First-principles data

formula; space group; method; result
La3Ni2Al2; Pbcm; r2SCAN; "nearest neighbours (Ni–Al) 2.50 Å; nearest neighbours (La–Ni) 2.77 Å; nearest neighbours (La–Al) 3.06 Å"
ScNbCoRu; F-43m; r2SCAN; "reflectance (450 nm) 56 %; reflectance (550 nm) 55 %; reflectance (633 nm) 52 %; reflectance (650 nm) 52 %"
CsK2YbCr2O8; Cm; r2SCAN+U; states at Fermi level with spin-orbit coupling 0.28 per eV per atom
HfCoNiSn; F-43m; r2SCAN; "electrons per atom (filled shells, Hf 5d) 3.3; band centre from the Fermi level (filled shells, Hf 5d) -3.20 eV; electrons per atom (filled shells, Co 3d) 7.9; band centre from the Fermi level (filled shells, Co 3d) -2.59 eV; electrons per atom (filled shells, Ni 3d) 8.9; band centre from the Fermi level (filled shells, Ni 3d) -2.43 eV"